MoH2F8 [P21] by r2SCAN+rVV10 → modulus of rigidity 10 GPa, modulus of elasticity in tension 25 GPa
bismuth vanadate [P2₁/c] by r2SCAN meta-GGA → modulus of rigidity 37 GPa, modulus of elasticity in tension 90 GPa
3R-YCuO₂ by r2SCAN meta-GGA → modulus of rigidity 37 GPa, modulus of elasticity in tension 101 GPa
Fe₃CrC₂O₄F₁₂ [Cm] by r2SCAN+rVV10 → modulus of rigidity 36 GPa, modulus of elasticity in tension 92 GPa
HfTe₂Se₃ [Cmcm] by r2SCAN+rVV10 → modulus of rigidity 15 GPa, modulus of elasticity in tension 38 GPa
MnVO₄ [Imma] by r2SCAN+U → modulus of rigidity 72 GPa, modulus of elasticity in tension 182 GPa
NiGeO₃ [R3̄] by r2SCAN+U → modulus of rigidity 106 GPa, modulus of elasticity in tension 273 GPa
Sc₅CoSn₃ [P6₃/mcm] by r2SCAN meta-GGA → modulus of rigidity 51 GPa, modulus of elasticity in tension 126 GPa
Ti₆Se₇S₂ [R3̄] by r2SCAN meta-GGA → modulus of rigidity 20 GPa, modulus of elasticity in tension 50 GPa
ZnCo₃S₄ [Pmn2₁] by r2SCAN meta-GGA → modulus of rigidity 33 GPa, modulus of elasticity in tension 87 GPa
orthorhombic palladium monosilicide by r2SCAN meta-GGA → modulus of rigidity 67 GPa, modulus of elasticity in tension 176 GPa
Co₂Ni₂PdAs [Cmcm] by DFT (PBEsol) → modulus of rigidity 58 GPa, modulus of elasticity in tension 158 GPa
Ti₂W₃B₆ [I4₁md] by r2SCAN meta-GGA → modulus of rigidity 234 GPa, modulus of elasticity in tension 562 GPa
Mn4Rh2IrGa [I-4m2] by r2SCAN meta-GGA → modulus of rigidity 73 GPa, modulus of elasticity in tension 189 GPa
Rh₇IrAl₈ [R3m] by r2SCAN meta-GGA → modulus of rigidity 70 GPa, modulus of elasticity in tension 187 GPa
Y₄Co₅Ru [C2] by r2SCAN meta-GGA → modulus of rigidity 23 GPa, modulus of elasticity in tension 64 GPa
ScPdB [P6̄2m] by r2SCAN meta-GGA → modulus of rigidity 70 GPa, modulus of elasticity in tension 181 GPa
NaTaO₂ [P6₃/mmc] by r2SCAN meta-GGA → modulus of rigidity 119 GPa, modulus of elasticity in tension 291 GPa
half-Heusler lanthanum platinum bismuthide [F4̄3m] by r2SCAN meta-GGA → modulus of rigidity 35 GPa, modulus of elasticity in tension 93 GPa
Li₂GeIrO₆ [Pnn2] by r2SCAN meta-GGA → modulus of rigidity 75 GPa, modulus of elasticity in tension 189 GPa
Th₂BeSi₃ [Fmmm] by r2SCAN meta-GGA → modulus of rigidity 70 GPa, modulus of elasticity in tension 175 GPa
KInSe₂ [I4/mcm] by r2SCAN+rVV10 → modulus of rigidity 17 GPa, modulus of elasticity in tension 42 GPa
BiCrO4 [I41md] by r2SCAN+U → modulus of rigidity 83 GPa, modulus of elasticity in tension 216 GPa
NaHgSb [P6₃mc] by r2SCAN meta-GGA → modulus of rigidity 21 GPa, modulus of elasticity in tension 53 GPa